Calculated properties

r²SCAN predicts that ZrCuAs$_2$ (space group P4/nmm) has a reflectance at 450 nm of 47 %, a reflectance at 550 nm of 54 %, a reflectance at 633 nm of 58 % and a reflectance at 650 nm of 58 %.

r2SCAN + SOC predicts that Y$_2$Fe$_2$Ir$_3$B$_4$ (space group Fmmm) has an anisotropy constant K of 1.41 MJ/m³ and an anisotropy energy E$_{ani}$ of 0.65 meV per magnetic atom.

HSE gives Ti$_3$OCl$_7$ (space group Cm) a largest sphere-integrated Ti moment magnitude of 0.72 μ_B.

r²SCAN gives Sr$_5$Ag$_4$Zn (space group P4/mmm) an Im ε$_{inter}$ at ħω = 3 eV of 6.1 and an Im ε$_{inter}$ at ħω = 5 eV of 3.6.

r2SCAN+rVV10 gives La$_4$Bi$_3$Se (space group P2/c) a mean net atomic charge of La from Bader analysis of 1.56 e, a mean net atomic charge of Bi from Bader analysis of -1.59 e and a mean net atomic charge of Se from Bader analysis of -1.45 e.

r2SCAN+U gives K2CoWO2(PO4)2 (space group P41212) a magnitude of the Co spin magnetic moment with spin-orbit coupling of 2.62 μ_B.

r²SCAN gives Pd$_6$PtIn (space group C2/m) a Pd 4d orbital occupancy per atom of 9.3, a band center ε_4d − E$_F$ of occupied Pd states of -2.52 eV, a Pt 5d orbital occupancy per atom of 9.0, a band center ε_5d − E$_F$ of occupied Pt states of -2.76 eV, an In 5s orbital occupancy per atom of 1.1 and a band center ε_5s − E$_F$ of occupied In states of -6.39 eV.

r2SCAN+rVV10 predicts that PuHBr$_2$ (space group R3m) has a calculated smallest direct band-gap energy E$_g$,dir of 0.69 eV.

r²SCAN gives Mg$_2$Pt$_2$Ga (space group C2/c) an orbital-resolved DOS at E$_F$ for Pt 5d (eV⁻¹ per Pt atom) of 0.15, an orbital-resolved DOS at E$_F$ for Ga 4s (eV⁻¹ per Ga atom) of 0.059 and an orbital-resolved DOS at E$_F$ for Ga 4p (eV⁻¹ per Ga atom) of 0.47.

r²SCAN predicts that La3AgIn12 (space group P4/mmm) has a main component V$_{zz}$ of the EFG tensor at Ag of -0.18 ×10²¹ V/m² and an EFG asymmetry parameter η at the Ag site of 0.00.

r2SCAN+rVV10 predicts that K10O3Br4 (space group I4/mmm) has a K 3p orbital occupancy per atom of 6.0, an occupied K 3p band center relative to the valence band maximum of -14.08 eV, an O 2p orbital occupancy per atom of 5.4, an occupied O 2p band center relative to the valence band maximum of -0.52 eV, a Br 4p orbital occupancy per atom of 5.7 and an occupied Br 4p band center relative to the valence band maximum of -4.08 eV.

r2SCAN+U+rVV10 gives KNa$_2$MnBr$_6$ (space group P1) a N$_v$ at 300 K of 6.5e+20 per cm³, a splitting between the top valence band and the next same-spin band of 0.21 eV and an energy distance to the opposite-spin VBM of 0.23 eV.

r²SCAN gives V$_3$GeC (space group Cmcm) a Bader volume averaged over V sites of 10.1 Å3, a Bader volume averaged over Ge sites of 18.5 Å3 and a Bader volume averaged over C sites of 10.8 Å3.

r²SCAN gives Ba2PdSi (space group Amm2) a real part of the relative permittivity at 633 nm of 7.6 and an imaginary dielectric function ε$_2$(633 nm) of 12.

r2SCAN+rVV10 predicts that Mg$_4$MnTe$_5$ (space group I-4) has a bulk modulus K of 40 GPa.

r²SCAN predicts that ScAu8Zn2 (space group C2/m) has a modulus of rigidity (G) of 31.1 GPa, an elastic modulus (E) of 86.6 GPa, a Poisson ratio (ν) of 0.39, a mass density of 15.5 g/cm3, a bulk modulus of 134 GPa and a universal anisotropy of 1.1.

r2SCAN+rVV10 predicts that Ba2Sc2Bi2S (space group I4/mmm) has a main component V$_{zz}$ of the EFG tensor at S of 1.01 ×10²¹ V/m², an EFG asymmetry parameter η at the S site of 0.00, an absolute value of the nuclear quadrupole coupling constant of sulfur of 1.70 MHz and a highest S NQR frequency of 0.849 MHz.

r2SCAN+U shifted to the HSE06 gap gives Ba3Fe2TiO9 (space group P63mc) a RI (long-wavelength limit) of 2.53, a high-frequency dielectric constant ε$_∞$ of 6.40, a refractive index at a wavelength of 589 nm of 3.30, an optical anisotropy Δn in the long-wavelength limit of 0.024, a birefringence value (Δn) at λ = 589 nm of 0.307 and a photon energy at which the direct absorption coefficient reaches 1 μm⁻¹ of 2.02 eV.

r2SCAN + SOC gives Sr4CoNbO8 (space group Cmmm) a spin-splitting energy ΔE (VB) of 0.00 meV, a linear-in-k valence-band spin-splitting parameter of 0.00 eV Å, a spin splitting of the conduction band of 0.00 meV and a spin-splitting strength α in the conduction band of 0.00 eV Å.

r²SCAN gives SrPtZn$_4$ (space group P-6m2) an Im ε$_{inter}$ at ħω = 3 eV of 7.5 and an Im ε$_{inter}$ at ħω = 5 eV of 5.6.

r²SCAN predicts that Ca$_2$IrPd$_3$Sn$_4$ (space group P-4m2) has a Sn 5p orbital occupancy per atom of 3.0 and a band center ε_5p − E$_F$ of occupied Sn states of -3.20 eV.

r²SCAN gives Hf$_9$InAl$_2$ (space group P4/mmm) a distance between the nearest hafnium and aluminum atoms of 3.04 angstrom, a minimum Hf–Hf interatomic distance of 3.05 angstrom and a distance between the nearest hafnium and indium atoms of 3.08 angstrom.

r²SCAN predicts that BaPd$_3$Pt$_2$ (space group P6/mmm) has a hyperbolic bandwidth of 0.00 eV and an average interband contribution to Im(ε) in the 800–2500 nm range of 37.

r²SCAN gives Zr$_2$Pt$_4$Al$_3$ (space group Cmce) a reflectance at 450 nm of 46 %, a reflectance at 550 nm of 47 %, a reflectance at 633 nm of 56 % and a reflectance at 650 nm of 56 %.